Calculated properties

According to SevenNet-l3i5 (machine-learned potential), orthorhombic Al2PdCo2IrMn2 [Pmmm, no. 47] has a ΔE relative to the P-4m2 configuration of 83.37 meV/atom.
At the r²SCAN level, In3ScO6 [R-3] (on the lattice of Y3ScO6) shows a K0 of 108 GPa.
According to PBEsol, CrFe3Te4 [P-43m] (-3% biaxial strain in the (001) plane) has a N(E) within ~0.2 eV of EF of 1.302 states/eV per atom, a spin polarization near the Fermi level of -37.03 %, a largest atomic spin magnetic moment of 2.044 Bohr magnetons, a magnetocrystalline anisotropy energy (positive for an easy axis) of 0.044 meV/atom, a magnetocrystalline anisotropy energy density (positive for an easy axis) of 0.325 MJ/m³ and an orbital magnetic moment μL of the most magnetic species of 0.124 Bohr magnetons.
According to r²SCAN, VPt3 [P63/mmc] (no spin) has a N(E) within ~0.2 eV of EF of 1.159 states/eV per atom and an energy relative to the ferromagnetically initialized configuration of 108.3 meV per V atom.
According to r²SCAN, rhombohedral Ni2RuSi4 [R-3m, no. 166] has a volume per atom of 13.3 Å3/atom.
At the HSE06 level, orthorhombic Hg6Mg2Sr [Immm, no. 71] (+3.6% biaxial strain in the (001) plane, other dimensions held) shows a N(E) within ~0.2 eV of EF of 0.314 states/eV per atom and an average in-plane stress (tensile positive) of 2.322 GPa.
At the PET-MAD-S 1.6 (machine-learned potential) level, tetragonal Al5W2Nb [P4/mmm, no. 123] (remark: doubtful: the cell is unstable against strain in DFT) shows a stiffness matrix element C11 of 137.1 GPa, a stiffness matrix element C12 of 205.9 GPa, a stiffness matrix element C13 of 100.9 GPa, a stiffness matrix element C33 of 242.3 GPa and a stiffness matrix element C44 of 75.77 GPa.
At the rev-vdW-DF2 level, 1T-VS2 [P-3m1] (at 4.5 GPa) shows a N(E) within ~0.2 eV of EF of 0.686 states/eV per atom and a ⟨vF⟩ of 3.423 10⁵ m/s.
At the PBEsol+SOC level, trigonal CrCdKBr6 [P312, no. 149] (+1% biaxial strain in the (0001) plane) shows a calculated band gap of 1.52 eV.
According to HSE06, rhombohedral CuRbF6 [R-3, no. 148] (on the lattice of CsCuF6) has a K0 of 5 GPa.
At the PBEsol level, La3CuSnSe7 [P63] shows a formation energy per atom of -1.42 eV per atom.
According to SevenNet-0 (machine-learned potential), hexagonal Ti5BSn3 [P63/mcm, no. 193] has a GH of 46.91 GPa, a Young's modulus (Voigt–Reuss–Hill average) of 123.8 GPa, a stiffness matrix element C11 of 178.7 GPa, a stiffness matrix element C12 of 87.56 GPa, a stiffness matrix element C13 of 83.97 GPa and a stiffness matrix element C33 of 161.9 GPa.
At the r2SCAN+D3(BJ) level, tetragonal AgTi2 [I4/mmm, no. 139] shows a volume per atom of 16.7 Å3/atom.
At the r²SCAN level, Zn4SiGe3As8 [C2] shows a cell length a of 7.986 Å, a b-axis lattice constant of 11.22 Å, a unit-cell edge length c of 8.010 Å, a density of 5.123 g/cc, a mean nearest-neighbour distance of 2.395 Å and a β angle of the conventional unit cell of 90.04 deg.
At the rVV10 level, rhombohedral Ti2SSeTe2 [R3m, no. 160] shows a volume per atom of 24.7 Å3/atom.
At the SCAN+rVV10 level, triclinic C9H11ClN2O [P-1, no. 2] (at 1.5 GPa) shows a calculated min. direct gap of 2.908 eV.
At the PBEsol level, Ni5Co2SiGe3 [P3m1] shows a cell length a of 3.904 Å, a unit-cell edge length c of 9.826 Å, a density of 8.416 g/cc and a mean nearest-neighbour distance of 2.318 Å.
At the r2SCAN+rVV10 level, Mn2FePd9 [P-3m1] shows a net spin moment of 1.20 Bohr magnetons per atom.
At the mTASK level, IrSnTe [P21/c] shows an effective mass of electrons of 0.51 m_e.
According to PET-OMAD-S (machine-learned potential), trigonal SnPdV6 [P3, no. 143] has a lowest optical-branch frequency at the BZ center (negative for an imaginary mode) of 91.21 1/cm.
At the rSCAN level, cubic SnCu7 [Fm-3m, no. 225] shows a calculated band gap of 0.00 eV.
At the r²SCAN level, β-quartz GeO2 shows an effective mass of electrons of 0.39 m_e.
According to AM05, hexagonal NpP [P-6m2, no. 187] has a volume per atom of 20.8 Å3/atom.
According to vdW-DF3-opt2, hexagonal SrBr2 [P63/mmc, no. 194] has a calculated min. direct gap of 2.590 eV.